Within r²SCAN+rVV10, Sc3Zr2ZnSb3 (space group P63/mcm) is found to have a shear modulus of 55 GPa and a Young's modulus of 139 GPa.
AuPdY<sub>2</sub> (space group Fm-3m) was studied in DFT-r2SCAN, where its shear modulus equals 31 GPa and its Young's modulus equals 83 GPa.
Ir<sub>2</sub>OsTa (space group P4/mmm) was studied in DFT-r2SCAN, where its shear modulus equals 212 GPa and its Young's modulus equals 530 GPa.
Within r²SCAN+rVV10, Hf<sub>4</sub>Lu<sub>2</sub>SrS<sub>12</sub> (space group C2/m) is found to have a shear modulus of 26 GPa and a Young's modulus of 65 GPa.
Within DFT-r2SCAN, Ir<sub>2</sub>Zr<sub>3</sub>C<sub>2</sub> (space group R-3m) is found to have a shear modulus of 94 GPa and a Young's modulus of 246 GPa.
Within r²SCAN+rVV10, LaNaOTe (space group P4/nmm) is found to have a shear modulus of 31 GPa and a Young's modulus of 78 GPa.
Within DFT-r2SCAN, Hf5TlPbB8 (space group P3m1) is found to have a shear modulus of 111 GPa and a Young's modulus of 262 GPa.
Within DFT-r2SCAN, Pt<sub>2</sub>Co (space group P-3m1) is found to have a shear modulus of 92 GPa and a Young's modulus of 244 GPa.
Within DFT-r2SCAN, Al<sub>16</sub>Pd<sub>7</sub>Sc<sub>6</sub> (space group R3m) is found to have a shear modulus of 55 GPa and a Young's modulus of 143 GPa.
W<sub>17</sub>RuNbS<sub>35</sub> (space group P3m1) was studied in r²SCAN+rVV10, where its shear modulus equals 42 GPa and its Young's modulus equals 103 GPa.
AlBeFeNb (space group F-43m) was studied in DFT-r2SCAN, where its shear modulus equals 98 GPa and its Young's modulus equals 252 GPa.
Ag2TeO3 (space group P21/c) was studied in DFT-r2SCAN, where its shear modulus equals 8 GPa and its Young's modulus equals 23 GPa.
CuFe<sub>3</sub>Mn<sub>4</sub>As<sub>4</sub> (space group P-42m) was studied in DFT-r2SCAN, where its shear modulus equals 49 GPa and its Young's modulus equals 125 GPa.
SrBa<sub>5</sub>O<sub>6</sub> (space group C2/m) was studied in DFT-r2SCAN, where its shear modulus equals 39 GPa and its Young's modulus equals 101 GPa.
Within DFT-r2SCAN, Ba<sub>2</sub>Sr<sub>2</sub>Be<sub>2</sub>C<sub>3</sub>N<sub>8</sub> (space group P4/mbm) is found to have a shear modulus of 43 GPa and a Young's modulus of 110 GPa.
TaSr<sub>2</sub>Na<sub>3</sub>O<sub>6</sub> (space group Fddd) was studied in DFT-r2SCAN, where its shear modulus equals 40 GPa and its Young's modulus equals 101 GPa.
Within r²SCAN+rVV10, Ga2Te3 (space group Fd-3) is found to have a shear modulus of 17 GPa and a Young's modulus of 41 GPa.
CaIn3GeN5 (space group C2221) was studied in DFT-r2SCAN, where its shear modulus equals 49 GPa and its Young's modulus equals 132 GPa.
Within r²SCAN+U, V<sub>2</sub>NaO<sub>4</sub> (space group Pmmn) is found to have a shear modulus of 43 GPa and a Young's modulus of 110 GPa.
Au<sub>5</sub>MgSr<sub>3</sub> (space group Pmmn) was studied in DFT-r2SCAN, where its shear modulus equals 17 GPa and its Young's modulus equals 47 GPa.
Within DFT-r2SCAN, NiB (space group Cmcm) is found to have a shear modulus of 121 GPa and a Young's modulus of 317 GPa.
ZnRh<sub>2</sub>Sr<sub>2</sub> (space group P-3m1) was studied in r²SCAN+rVV10, where its shear modulus equals 18 GPa and its Young's modulus equals 46 GPa.
kesterite SnZnCuAgSe<sub>4</sub> was studied in r²SCAN+rVV10, where its shear modulus equals 20 GPa and its Young's modulus equals 54 GPa.
Lu2CrO6 (space group I-42m) was studied in DFT-r2SCAN, where its shear modulus equals 43 GPa and its Young's modulus equals 116 GPa.